Calculated properties

| formula | case | method | mean d(Zr–O_alcohol) [Å] | mean zirconium–carboxyl oxygen bond length [Å] | d_avg(Zr–OH₂) [Å] | hydrogen-bond number NHB (donor: solute, acceptor: outer waters) | nHB accepted from outer-shell waters |
|---|---|---|---|---|---|---|---|
| aqueous [Zr(C6H5O7)(H2O)5]⁺ ion | square antiprismatic, singlet, ligand bound by 1 alcohol O and 2 carboxyl O, protonated at carboxyl O; ligand, in any protonation state: citrate | B3LYP-D4/C-PCM with 12 explicit outer waters | 2.074 | 2.171 | 2.281 | 9 | 6 |